Computed values

| crystal | space group | system | theory | remark | result |
|---|---|---|---|---|---|
| GdCo2Ge2 | I4/mmm | with the lattice vectors of NpCo2Ge2 | rev-vdW-DF2+U+SOC | - | DOS within ~0.2 eV of E_F 0.642 states/eV per atom; maximum spin magnetic moment on a single atom 6.865 μ_B; magnitude of the largest atomic orbital magnetic moment 0.001 μ_B |
| ZnTi2O4 | Cmcm | - | mBEEF | doubtful: the average over energy may be far from the value at the Fermi level itself, and can even change the other way | DOS within ~0.4 eV of E_F 0.423 states/eV per atom |
| Hf3Co2Ru2Si5 | Pmm2 | - | PBEsol | - | enthalpy of formation -0.61 eV per atom |
| Ti2Pt3Ni3 | Pmmm | - | r²SCAN | doubtful: the average over energy may be far from the value at the Fermi level itself, and can even change the other way | DOS within ~0.2 eV of E_F 0.296 states/eV per atom |
| Li2HfF6 | P-31m | at a pressure of 9 GPa | HSE06 | - | theoretical band gap E_g 10.04 eV |
| ScCoC | P42/mmc | AFM, alternating (001) planes | WC | doubtful | maximum spin magnetic moment on a single atom 0.000 μ_B |
| U2Ta | I4/mmm | - | PBEsol | - | theoretical band gap E_g 0.00 eV |
| BaPd3Ge | I4mm | - | optB88-vdW | doubtful: it includes the strain energy of another functional's geometry | enthalpy of formation -0.64 eV per atom |